DFT (r2SCAN) predicts that SrPbAc₂Ni₂Ru₂O₁₂ (P1̄, #2) has a mass per unit volume of 8.41 g/cc, an E_hull (compound itself excluded from the hull) of -18 meV atom⁻¹ and an atomization energy per atom of 5.48 eV/atom.
r2SCAN+U gives Li₂LaCu₃Ru₂O₁₂ (Pn3̄, #201) (remark: the magnetic order is undecided) a magnetic moment of 0.15 μB/atom.